{"compound": "C dangling bond (backed by three C, a C on a Si site of the top layer) with added CH3 near the interface of SiO2 on the polar faces of 4H-SiC (model 4)", "system": "1.1 Å into the 4H-SiC from interface 1, the Si face, (0001), of 4H-SiC against SiO2", "method": "HSE06", "remark": "one site in one model; its depth differs with its charge", "total spin magnetisation in charge state 0 [μB]": 0.00}
{"compound": "an O vacancy near the interface of amorphous ZrO2 on amorphous SiO2", "system": "0.3 Å into the amorphous SiO2 from interface 2, at a site bonded to 1 Si + 2 Zr", "method": "HSE06", "remark": "one site in one model", "total spin magnetisation in charge state 0 [μB]": 0.00, "shortest distance between neighboring atoms across the vacancy, Si-Zr, charge state 0 [Å]": 2.86}
{"compound": "Si occupying one C site near the interface between (0001)-oriented 4H-SiC and its Al2O3 overlayer", "system": "5.8 Å into the 4H-SiC from interface 2, the C face, (000-1), of 4H-SiC against Al2O3, at a site bonded to 4 Si", "method": "HSE06", "remark": "one site in one model", "total spin magnetisation in charge state +1 [μB]": 1, "nearest-neighbor distance of the Si atom, to Si, charge state +1 [Å]": 2.174, "q_IAO(Si), charge state +1 [e]": -0.12, "largest Hirshfeld atomic magnetic moment, on Si, in charge state +1 [μB]": 0.22}
{"compound": "O vacancy with 2 N in place of 2 O beside it near the interface of Al2O3 on cation-terminated In0.5Ga0.5As(001)", "system": "0.1 Å into the In0.5Ga0.5As from interface 1, the upper cation-terminated (001) face of In0.5Ga0.5As against Al2O3", "method": "HSE06", "remark": "one site in one model", "total spin magnetisation in charge state +2 [μB]": 2, "largest Hirshfeld atomic magnetic moment, on N, in charge state +2 [μB]": 0.80}
{"compound": "O vacancy with added OH near the interface of SiO2 on Si(001) (model 2)", "system": "0.8 Å into the Si from interface 1", "method": "HSE06", "remark": "one site in one model", "total spin magnetisation in charge state 0 [μB]": 1, "largest Hirshfeld atomic magnetic moment, on Si, in charge state 0 [μB]": 0.20}
{"compound": "SiO2 on Si0.75Ge0.25(001) strained to Si", "system": "Si dangling bond (backed by two Si and one Ge, a model of the Pb1 centre) with added O near the interface, 1.0 Å into the Si0.75Ge0.25 from interface 1", "method": "HSE06", "remark": "one site in one model; the passivant also bonds to other atoms", "total spin magnetisation in charge state -1 [μB]": 0.00, "length of the shortest bond formed by the O atom, with Si, charge state -1 [Å]": 1.629, "q_IAO(O), charge state -1 [e]": -0.89}
{"compound": "V_Si near the Si4O5N2/Si(001) interface", "system": "2.1 Å into the Si from interface 1, at a site bonded to 4 Si", "method": "HSE06", "remark": "one site in one model", "total spin magnetisation in charge state -2 [μB]": 0.00, "shortest Si–Si internuclear distance across the vacancy with defect charge q = -2 [Å]": 2.65}
{"compound": "Ge on Ga's site with added H near the interface of SiO2 on the polar faces of GaN", "system": "3.2 Å into the GaN from interface 1, the Ga face, (0001), of GaN against SiO2", "method": "HSE06", "remark": "one site in one model", "total spin magnetisation in charge state +1 [μB]": 1, "largest Hirshfeld atomic magnetic moment, on Ga, in charge state +1 [μB]": 0.53}